DFT results

crystal  system  theory  remark  Bader charge of the reacting O atom at the transition state [e]  Bader charge of the reacting H atom at the transition state [e]  Bader charge of the reacting Hf atom at the transition state [e]  Bader charge of the reacting Cl atom at the transition state [e]
amorphous SiO2 with 4.1 OH per nm²  reaction O-H* + HfCl4 → O-HfCl3* + HCl at a full inhibitor layer of benzotriazole (bound by benzotriazole + OH* → C6H4N3* + H2O; 2.1 per nm²), less one molecule per cell,, 1.45 nm² cell  r²SCAN+rVV10  one patch of a glass that a learned potential made; the reference layer relaxed to a lower form; the slab has a lower form  -1.49  0.45  2.53  -0.48
a-HfO2 with a surface OH coverage of 6.7 per nm²  reaction [C4H9O3P]H* + HfCl4 → [C4H9O3P]HfCl3* + HCl at a full inhibitor layer of butylphosphonic acid (bound by BuPO3H2 + OH* → PC4H10O3* + H2O; 3.3 per nm²), less one molecule per cell,, in-plane cell area 1.19 nm²  r²SCAN+rVV10  one patch of a glass that a learned potential made; the reference layer relaxed to a lower form  -1.49  0.47  2.57  -0.52